Computed values

Calculations on SrFe2Ga9 in P6/mmm with r2SCAN yield an elastic stiffness constant C11 of 156 GPa, an elastic stiffness constant C12 of 65.6 GPa, an elastic stiffness constant C13 of 38.6 GPa, an elastic stiffness constant C33 of 135 GPa and an elastic stiffness constant C44 of 62.6 GPa.